Task: estimate the DFT-PBE result for tantalum pentoxide (space group Cmmm, orthorhombic).
Answer: energy relative to the Pmmn phase 0.35 meV/atom